Computed values

r²SCAN+rVV10 run on clean Si(001)-2×1, gain peak (mostly the antisymmetric P-H stretch of PH2 bonded to Ge) in the infrared difference spectrum (after less before, reacting groups only, field normal to the surface, 20 cm-1 line width) of the step PH3(g) → PH2* + H* (at the two atoms of one dimer (bare Ge and bare Ge)), 2.4 nm² cell (remark: the product may have lower forms) finished: harmonic wavenumber = 2359 cm-1